DFT results

compound & space group & system & method & remark & result \\
\hline
ordered Mg0.5Hg0.5Se & R3m, no. 160 & arsenic substitutional on selenium (AsSe) (next to 1 Hg and 3 Mg), 25% As & PBE & doubtful & total spin moment ms of the cell 0.102 μ_B; maximum local spin moment 0.040 μ_B \\
TaW6 & Fmmm, no. 69 & (010) surface, 6.7 Å film & PBEsol & - & surface energy per unit area 3.55 J/m^2 \\
SnGeBi4Te8 & C2/m, no. 12 & atomically thin sheet, 1 layer & rev-vdW-DF2 & - & electron affinity 4.46 eV \\
calcium molybdate & I41/a, no. 88 & (001) surface, 8.3 Å film & r2SCAN & - & electron affinity 3.98 eV \\
In2AlP3 & P3m1, no. 156 & neutral aluminum-site vacancy (VAl), 24-atom cell, from the pure elements & PBE & doubtful & formation enthalpy 4.50 eV \\
InAlAsSb & P3m1, no. 156 & (11-20) surface, 13.0 Å film & LDA & - & ionization potential (IP) 4.97 eV \\
chalcopyrite CuAlS2 & I-42d & Ni substituting for Cu, 1 in 8 & PBE & - & a-axis lattice constant 5.337 Å; lattice constant c 10.48 Å; avg. dopant–NN distance (4 neighbors) 2.274 Å; ΔV_atom/V_atom -0.496 % \\
TaNb3N4 & P-6m2 & neutral Nb vacancy (site 2 of 2), 32-atom cell, from the pure elements & r2SCAN & - & formation enthalpy 2.49 eV \\
In3Al2PAs4 & R3m, no. 160 & (11-20) surface, 6.3 Å film & SevenNet-0 (machine-learned potential) & - & surface energy per unit area 0.45 J/m^2 \\
Ba6SiGeI4 & Fdd2, no. 43 & (010) surface, 7.1 Å film & PBE & - & electron affinity 2.11 eV \\
rock-salt VC & Fm-3m & (001) surface, 12.5 Å film & PBE & - & DOS within ~0.2 eV of EF 0.550 states/eV per atom \\
Ti2AgZn & P4/mmm, no. 123 & - & PBE & - & total magnetic moment per atom 0.33 μ_B/atom \\
RhCuF8 & Imm2, no. 44 & - & r2SCAN+rVV10 & doubtful: the gap is so narrow that the bands may be inverted & hole effective mass mh* harmonically averaged over directions 2.671 mₑ \\
InGa3TeSe3 & P3m1 & P substituting for Se (site 2 of 3), 1 in 12 & LDA & doubtful: the moment doesn't fit the electron count, so bands are partly filled on this k-mesh & total spin moment ms of the cell 0.534 μ_B; maximum local spin moment 0.038 μ_B \\
Fe2SSe & P4mm & sheet, 1 layer & PBE+D3(BJ) & doubtful & formation energy from the elements -0.33 eV per atom \\
ordered Mo0.5W0.5Si2 & Cmmm, no. 65 & - & PBEsol & without LO-TO splitting & highest optical phonon frequency at Γ 441 cm⁻¹ \\